Simulation summary

Task: estimate the HSE06 + SOC result for holes in LiSrTa2O6(OH) [Ama2, no. 40].
Answer: Seebeck coefficient at 600 K (doping 1e+18 per cm³) 761 μV/K, Seebeck coefficient at 600 K (doping 1e+19 per cm³) 563 μV/K, Seebeck coefficient at 600 K (doping 1e+20 per cm³) 367 μV/K and Seebeck coefficient at 600 K (doping 1e+21 per cm³) 190 μV/K

Task: estimate the HSE06 + SOC result for electrons in SnGeSi2 [I-42d, no. 122].
Answer: Seebeck coefficient at 600 K (doping 1e+18 per cm³) -581 μV/K, Seebeck coefficient at 600 K (doping 1e+19 per cm³) -386 μV/K, Seebeck coefficient at 600 K (doping 1e+20 per cm³) -211 μV/K and Seebeck coefficient at 600 K (doping 1e+21 per cm³) -94 μV/K

Task: estimate the r2SCAN + SOC result for electrons in SrMgNiH4 [P213].
Answer: Seebeck coefficient at 600 K (doping 1e+18 per cm³) -775 μV/K, Seebeck coefficient at 600 K (doping 1e+19 per cm³) -577 μV/K, Seebeck coefficient at 600 K (doping 1e+20 per cm³) -379 μV/K and Seebeck coefficient at 600 K (doping 1e+21 per cm³) -182 μV/K

Task: estimate the r2SCAN + SOC result for electrons in Sr2BiGaO6 [I4/m, no. 87] (remark: The undoped crystal's own electrons and holes change the coefficient by 10 μV/K or more up to 10¹⁸ per cm³ at 900 K, and the second set's often at heavier doping and lower temperature too. Those values hang on the gap, and on giving electrons and holes the same relaxation time. r2SCAN usually makes a gap too narrow. HSE06 gives these bands a gap of 1.80 eV).
Answer: Seebeck coefficient at 600 K (doping 1e+18 per cm³) -447 μV/K, Seebeck coefficient at 600 K (doping 1e+19 per cm³) -254 μV/K and Seebeck coefficient at 600 K (doping 1e+20 per cm³) -96 μV/K

Task: estimate the HSE06 + SOC result for electrons in Cu2ZnGeSe2S2 [Fmm2, no. 42].
Answer: Seebeck coefficient at 600 K (doping 1e+18 per cm³) -394 μV/K, Seebeck coefficient at 600 K (doping 1e+19 per cm³) -220 μV/K and Seebeck coefficient at 600 K (doping 1e+20 per cm³) -117 μV/K

Q: What does r2SCAN + SOC give for holes in half-Heusler HfIrBi (remark: The undoped crystal's own electrons and holes change the coefficient by 10 μV/K or more up to 10¹⁹ per cm³ at 300 K, up to 10²⁰ at 600 K and up to 10²⁰ at 900 K, and the second set's often at heavier doping and lower temperature too. Those values, of which some even have their sign reversed, hang on the gap, and on giving electrons and holes the same relaxation time. HSE06 gives these bands no gap)?
A: The Seebeck coefficient at 600 K (doping 1e+18 per cm³) is -20 μV/K, the Seebeck coefficient at 600 K (doping 1e+19 per cm³) is 29 μV/K, the Seebeck coefficient at 600 K (doping 1e+20 per cm³) is 164 μV/K and the Seebeck coefficient at 600 K (doping 1e+21 per cm³) is 87 μV/K.

Q: What does DFT-HSE06 give for holes in samarium trihydride [P-3c1, no. 165]?
A: The Seebeck coefficient at 600 K (doping 1e+18 per cm³) is 383 μV/K, the Seebeck coefficient at 600 K (doping 1e+19 per cm³) is 247 μV/K and the Seebeck coefficient at 600 K (doping 1e+20 per cm³) is 89 μV/K.

Task: estimate the r2SCAN + SOC result for electrons in Ca11Si4O18S [I4/mmm].
Answer: Seebeck coefficient at 600 K (doping 1e+18 per cm³) -488 μV/K, Seebeck coefficient at 600 K (doping 1e+19 per cm³) -293 μV/K and Seebeck coefficient at 600 K (doping 1e+20 per cm³) -120 μV/K